First-principles data

| crystal | symmetry | case | theory | remark | principal ⁶⁹Ga hyperfine value (smallest in size) [MHz] | principal ⁶⁹Ga hyperfine value (middle in size) [MHz] | principal ⁶⁹Ga hyperfine value (largest in size) [MHz] |
|---|---|---|---|---|---|---|---|
| AsGa | - | tin-on-gallium substitution paired with an oxygen-on-arsenic substitution, charge +1, spin 1/2, about C3v symmetry, nucleus: Ga with 4 As at 2.44 to 2.47 Å, 4.15 Å from the atom with the most spin, mean of 3 alike | HSE06 | this charge is never the stable one; the isotropic part lacks core polarization | 18.0 | 19.1 | 38.3 |
| GaN | - | tin-on-gallium substitution paired with a lithium-on-gallium substitution, charge 0, spin 1/2, about C1 symmetry, nucleus: Ga with 4 N at 1.94 to 1.95 Å, 3.51 Å from the atom with the most spin | HSE06 | the isotropic part lacks core polarization | -9.36 | -10.6 | -10.9 |
| beta-Ga$_{2}$O$_{3}$ | C2/m, no. 12 | titanium-on-gallium substitution paired with a lithium-on-gallium substitution, charge 0, spin 1/2, on the Ga site with 4 O at a mean 1.84 Å and the Ga site with 6 O at a mean 2.00 Å, about C1 symmetry, nucleus: Ga with 4 O at 1.82 to 1.89 Å, 1.89 Å from the atom with the most spin | HSE06 | the isotropic part lacks core polarization | -79.1 | -82.0 | -84.2 |